Calculations on Ge₃Si (#160) (+1.2% shear strain between [0001] and [11-20]) with GFN1-xTB (tight binding) yield an elastic strain energy of 0.353 meV per atom and a shear stress component of 0.399 GPa.

Calculations on Ti₃NbN₄ (#123) (-1.2% uniaxial strain along [110]) with GFN1-xTB (tight binding) yield an elastic strain energy of 1.230 meV per atom and a uniaxial normal stress (compression negative) of -4.222 GPa.

Calculations on a nanosheet of MoSeTe (-1.5% uniaxial strain along a shortest lattice vector) with Stillinger-Weber (force field) yield an elastic strain energy of 2.167 meV per atom and a uniaxial membrane stress (negative in compression) of -1.363 N/m.

Calculations on Ni₄N (#215) (+2% biaxial strain in the (001) plane) with PET-MAD-S 1.6 (machine-learned potential) yield an elastic strain energy of 1.318 meV per atom and an average in-plane normal stress (+ tensile, − compressive) of 0.914 GPa.

With PET-OMat-S (machine-learned potential), we obtain for Cd2STe (P-4m2) (+1% biaxial strain in the (110) plane) an elastic strain energy of 0.766 meV per atom and an average in-plane normal stress (+ tensile, − compressive) of 0.398 GPa.

Calculations on GeSi₂O₆ (#21) (-3% biaxial strain in the (001) plane) with MACE-MPA-0+D3(BJ) (machine-learned potential) yield an elastic strain energy of 9.459 meV per atom and an average in-plane normal stress (+ tensile, − compressive) of -3.405 GPa.

With GGA-PBEsol, we obtain for rutile-type CrO₂ (-2.4% biaxial strain in the (110) plane, other dimensions held) (remark: doubtful) an elastic strain energy of 25.93 meV per atom.

With PET-MAD-S 1.6+D3(BJ) (machine-learned potential), we obtain for Ba₂ZrTiO₆ (#123) (+1% uniaxial strain along [001]) an elastic strain energy of 1.142 meV per atom and a uniaxial normal stress (compression negative) of 2.637 GPa.

With SevenNet-l3i5 (machine-learned potential), we obtain for HfWMo2N4 (C2/m) (+3% biaxial strain in the (001) plane) an elastic strain energy of 16.87 meV per atom and an average in-plane normal stress (+ tensile, − compressive) of 9.659 GPa.

With rigid-ion Morse (force field), we obtain for Sn₂GeSiO₈ (#47) (+3% shear strain between [010] and [100]) an elastic strain energy of 4.641 meV per atom and a shear stress component of 4.762 GPa.

With GGA-PBE, we obtain for BaSrTi₂O₆ (#225) (+1.12% shear strain between [001] and [110]) an elastic strain energy of 0.566 meV per atom and a shear stress component of 1.297 GPa.

Calculations on Tl3NbS2Se2 (Fmm2) (-3.6% biaxial strain in the (001) plane, other dimensions held) with GGA-PBEsol (remark: doubtful) yield an elastic strain energy of 17.06 meV per atom.

Calculations on MgZn₃O₄ (#121) (-1.5% biaxial strain in the (001) plane) with rigid-ion Morse (force field) yield an elastic strain energy of 1.346 meV per atom and an average in-plane normal stress (+ tensile, − compressive) of -1.268 GPa.

Calculations on a nanosheet of V₂S₃Se (+2% biaxial strain in its plane) with SevenNet-l3i5 (machine-learned potential) yield an elastic strain energy of 8.989 meV per atom and a mean in-plane stress (σ_xx + σ_yy)/2 (negative in compression) of 2.324 N/m.

With MACE-MPA-0 (machine-learned potential), we obtain for CaFCl (P4/nmm) (+1.5% biaxial strain in the (001) plane, other dimensions held) an elastic strain energy of 3.258 meV per atom and an average in-plane normal stress (+ tensile, − compressive) of 1.925 GPa.

With GGA-PBE, we obtain for Sc₂InGaO₆ (#146) (-0.75% biaxial strain in the (10-10) plane) an elastic strain energy of 1.175 meV per atom and an average in-plane normal stress (+ tensile, − compressive) of -1.978 GPa.